Computed values

1. O8Ta2Zn3 in C2/c, substitutional gallium impurity at the zinc site (Ga_Zn) (site 2 of 2), substitution level 1/6: WC (remark: doubtful: it includes the strain energy of another functional's geometry) substitution energy 1.28 eV
2. KRuO3 in R-3m, Ir substituting for Ru, 1 in 8: HSE06 hybrid DFT substitution energy 1.39 eV
3. BaO3Sc in Pm-3m, substitutional indium impurity at the scandium site (In_Sc), substitution level 1/8: r2SCAN meta-GGA substitution energy 5.20 eV
4. pyrite-type O2Pb in Pa-3, substitutional iridium impurity at the lead site (Ir_Pb), substitution level 1/8: MACE-MPA-0 (machine-learned potential) substitution energy -0.25 eV
5. Pt2Te3 in C2/m, substitutional aluminum impurity at the platinum site (Al_Pt) (next to 3 Pt and 3 Te), substitution level 1/12: r2SCAN meta-GGA substitution energy 0.41 eV
6. Nb5Te4 in I4/m, substitutional scandium impurity at the niobium site (Sc_Nb) (7-fold site), substitution level 1/15: HSE06 hybrid DFT substitution energy -1.44 eV
7. Al4As5Ga2Sb in Cm, substitutional sulfur impurity at the arsenic site (S_As) (site 2 of 5), substitution level 1/15: r2SCAN meta-GGA (remark: doubtful) substitution energy 0.36 eV
8. Cd6S5Se in P2/m, substitutional bromine impurity at the sulfur site (Br_S) (site 3 of 3), substitution level 1/10: GAM (remark: doubtful: it includes the strain energy of another functional's geometry) substitution energy -0.49 eV
9. NiAu7 in Fm-3m, Ag substituting for Au (next to 10 Au and 2 Ni), 1 in 28: PET-MAD-S 1.6 (machine-learned potential) substitution energy -0.03 eV
10. Cl12CoSc7 in R-3, substitutional titanium impurity at the scandium site (Ti_Sc) (next to 5 Cl and 1 Co), substitution level 1/14: DFT (PBEsol) substitution energy 1.08 eV
11. Co2LaY in C2, substitutional iridium impurity at the cobalt site (Ir_Co) (site 1 of 2), substitution level 1/14: r2SCAN meta-GGA substitution energy -1.77 eV
12. Mg2O4Zr in I4_1/amd, substitutional gallium impurity at the magnesium site (Ga_Mg), substitution level 1/8: r2SCAN meta-GGA substitution energy 4.74 eV
13. Al3Ga5Sb8 in Cm, substitutional selenium impurity at the antimony site (Se_Sb) (site 2 of 8), substitution level 1/24: r2SCAN meta-GGA (remark: doubtful) substitution energy 0.09 eV
14. AgRh2Zr2 in P4/mbm, substitutional titanium impurity at the zirconium site (Ti_Zr), substitution level 1/12: r2SCAN meta-GGA substitution energy 0.33 eV
15. ZrTaIr2Si2 in P21/m, Mo substituting for Ta, 1 in 4: HSE06 hybrid DFT (remark: doubtful: it includes the strain energy of another functional's geometry) substitution energy 0.91 eV
16. RuPdGeSi in Pmn21, Pb substituting for Si, 1 in 8: mBEEF (remark: doubtful: it includes the strain energy of another functional's geometry) substitution energy 2.24 eV
17. Mo3Se3Te5Ti in P1, substitutional sulfur impurity at the selenium site (S_Se) (next to 1 Mo and 2 Ti), substitution level 1/6: rVV10 (remark: doubtful: it relaxed to a cell whose proportions differ from the given one's by over 8%) substitution energy -0.60 eV
18. AlNb2Ru4Ti in R-3m, substitutional mercury impurity at the aluminum site (Hg_Al), substitution level 1/4: HSE06 hybrid DFT substitution energy 2.62 eV
19. Sn3Ge8Si in P3m1, Ga substituting for Si, 1 in 4: PBEsol+D3(BJ) (remark: doubtful: it includes the strain energy of another functional's geometry) substitution energy -0.20 eV
20. ClH2LiO in Pmma, substitutional nitrogen impurity at the oxygen site (N_O), substitution level 1/8: r2SCAN meta-GGA substitution energy 4.38 eV
21. AlInMg4Pt2 in P-6m2, substitutional zinc impurity at the indium site (Zn_In), substitution level 1/4: TM (remark: doubtful: it includes the strain energy of another functional's geometry) substitution energy 0.05 eV
22. Ag6Zn6Sn in C2/m, Cd substituting for Ag (site 3 of 3), 1 in 12: DFT-LDA (remark: doubtful: it includes the strain energy of another functional's geometry) substitution energy 0.14 eV
23. Bi2GeMnS6 in R3, substitutional cadmium impurity at the bismuth site (Cd_Bi) (site 1 of 2), substitution level 1/6: AM05 (remark: not the ground state; doubtful: it includes the strain energy of another functional's geometry) substitution energy 0.45 eV
24. As2Hf4PSb in P-6m2, substitutional gallium impurity at the antimony site (Ga_Sb), substitution level 1/4: r2SCAN+D3(BJ)+SOC (remark: doubtful: it includes the strain energy of another functional's geometry) substitution energy 0.90 eV